HSE06 on r2SCAN+rVV10 geometries predicts that P42/nmc tetragonal Hf<sub>0.5</sub>Zr<sub>0.5</sub>O<sub>2</sub> containing 3.12% scandium and 3.12% tantalum on the metal sites (cell and ions relaxed to zero stress, single Hf<sub>15</sub>Zr<sub>15</sub>ScTaO<sub>64</sub> SQS cell) (remark: the same calculation in r2SCAN+rVV10 missed its lab check) has a relative energy with respect to the ferroelectric Pca2_1 phase of 54.1 meV per formula unit.
HSE06 on r2SCAN+rVV10 geometries predicts that Ca-doped antipolar orthorhombic Pbca ZrO<sub>2</sub> with 6.25% Ca on the cation sites and 3.12% charge-compensating O vacancies on the O sites (cell and ions relaxed to zero stress, single Zr<sub>30</sub>Ca<sub>2</sub>O<sub>62</sub> SQS cell) (remark: not checked against measurements; the polar phase is strongly distorted) has a relative energy with respect to the ferroelectric Pca2_1 phase of -8.0 meV per formula unit.